DFT results

r²SCAN predicts that Pt on Al's site in Ru2Al3 (I4/mmm) (the lowest of the inequivalent sites) (remark: not checked against measurements) has a solution energy (against bulk Pt and bulk Al) of 1.58 eV.

optB86b-vdW on r²SCAN geometries predicts that Zr on Ti's site in Ti5Si3 (P63/mcm) (the lowest of the inequivalent sites, rich limits set by the pure elements or spontaneous vacancies, ignoring other compounds) (remark: not checked against measurements) has a solution energy (Ti-rich, Zr from bulk Zr) of -0.12 eV and a solution energy (Si-rich, Zr from bulk Zr) of -1.36 eV.

RPBE on rescaled r²SCAN geometries gives an O_{i} center in Ta4N5 (#87) (energetically preferred site, O with 3 Ta and 4 N neighbors, H2O as the O source, H2 released) (remark: not checked against measurements) a solution energy (without zero-point energy) of 3.64 eV and a solution energy (with zero-point energy from r2SCAN) of 3.46 eV.

r²SCAN+rVV10 on rescaled r²SCAN geometries predicts that one Cl atom captured by the Ni monovacancy in Ni2Al3 (#164) (vacancy creation plus Cl insertion beside 4 Al, HCl dissociating to supply Cl and give off H2, removed Ni at the pure element's chemical potential) (remark: not checked against measurements) has a solution energy (without zero-point energy) of 3.45 eV and a solution energy (with zero-point energy from r2SCAN) of 3.44 eV.

DD-PBE0 on r²SCAN geometries predicts that an additional Ni atom in organosilicate glass (SiCOH) with a 25% fraction of CH2 bridging groups (q = -1, EF = Eg/2 above the VBM, average of the lowest-energy sites of all cells) (remark: not checked against measurements; the glass is a bond-switching model) has a solution energy (against a free Ni atom) of 0.98 eV.

RPBE on r²SCAN geometries gives interstitial In in TiAlN2 (I41/amd) (an ordered alloy) (remark: not checked against measurements; it pushes an atom of Ti off its site) a solution energy (against bulk In) of 12.05 eV.

r²SCAN predicts that interstitial Ag in amorphous HfSiO4 (for q = 0, averaged over cells with only the lowest-energy site of each counted) (remark: not checked against measurements; a learned potential made the glass; an electronic state is unsure) has a solution energy (against bulk Ag) of 2.07 eV and a solution energy (against a free Ag atom) of -0.80 eV.

r²SCAN gives a Rh_{Ni} center in NiSi (#62) (remark: not checked against measurements) a solution energy (against bulk Rh and bulk Ni) of -0.68 eV.

PBEsol on rescaled r²SCAN geometries gives F trapped at a vacancy of Zr in ZrSi2 (Cmcm) (F next to 1 Si, host Si displaced off the lattice sites, including the vacancy's formation, F taken from F2 gas, removed Zr referred to the pure element) (remark: not checked against measurements) a solution energy (without zero-point energy) of 1.66 eV and a solution energy (with zero-point energy from r2SCAN) of 1.69 eV.

r²SCAN+rVV10 on rescaled r²SCAN geometries predicts that Br bound to a monovacancy in Pd (#225) (Br neighboring 12 Pd, incl. vacancy formation, μ_Br from Br2(g)) (remark: not checked against measurements; run without spin, though r2SCAN would give the crystal moments) has a solution energy (without zero-point energy) of 1.00 eV and a solution energy (with zero-point energy from r2SCAN) of 1.00 eV.

RPBE on r²SCAN geometries predicts that interstitial Ge in amorphous Ir45Ta55 (optimized from starting points in the largest free-volume pockets, avg. over sites) (remark: not checked against measurements; a learned potential made the glass) has a solution energy (against bulk Ge) of -0.07 eV.

RPBE on r²SCAN geometries gives an Y_{Si} center in RhSi (#62) (remark: not checked against measurements) a solution energy (against bulk Y and bulk Si) of 1.87 eV.

DD-PBE0 on r²SCAN geometries predicts that an interstitial Co atom in a-SiOₓ (x = 1.75) (q = +1, EF = Eg/2 above the VBM, average of the lowest-energy sites of all cells) (remark: not checked against measurements; the glass is a bond-switching model) has a solution energy (against a free Co atom) of -0.77 eV.

optB86b-vdW on r²SCAN geometries gives a Be_{Mo} center in Mo (#229) (remark: not checked against measurements) a solution energy (against bulk Be) of 0.57 eV.

r²SCAN gives a Sn_{B} center in HfB2 (#191) (remark: not checked against measurements; may not be converged with the cell's size) a solution energy (against bulk Sn and bulk B) of 8.12 eV.

PBE0-D3(BJ) on r²SCAN+rVV10 geometries gives one triplet O2 molecule in amorphous SiOₓ with x = 1.5 (modelled as Si44O66) (at one cell's lowest site, centred 2.99 Å from the nearest atom of the undisturbed glass, closest contact O to O 2.93 Å) (remark: not checked against measurements; the glass is a bond-switching model; the search can miss sites where the gas takes an electron or reacts) a solution energy (from the free gas, negative if bound) of -0.22 eV.